DFT results

amorphous La2Hf2O7, reaction Hf-O + H2O → Hf-OH + H-O of one molecule with one Hf-O bond, at one 2.03 Å bond picked for a low transition state, with the attacked Hf bonded to 6 O, and the leaving O to 1 Hf and 3 La at angles of 87°, 95° and 96° to the bond, in the product
functional: r²SCAN+rVV10
remark: a learned potential made the glass; other bonds change too; the molecule falls apart with no barrier; the attacked bond doesn't fully break
Bader charge on Hf at the site of attack: 2.62 e
partial charge (Bader) on the leaving O: -1.32 e
net Bader charge on the reacting molecule's O: -1.35 e
Bader effective charge of the H atom that undergoes transfer: 0.60 e

a-Hf2Si2O5N2, reaction Hf-O + H2 → Hf-H + H-O of one molecule with one Hf-O bond, at one 2.11 Å bond picked as typical, with the attacked Hf bonded to 4 O and 2 N, and the leaving O to 1 Si and 2 Hf at angles of 97° and 100° to the bond, at the transition state
functional: r²SCAN+rVV10
remark: a learned potential made the glass; other bonds change too
Bader charge on Hf at the site of attack: 2.46 e
partial charge (Bader) on the leaving O: -1.45 e
Bader charge on the attacking H atom of the molecule: -0.50 e
Bader effective charge of the H atom that undergoes transfer: 0.53 e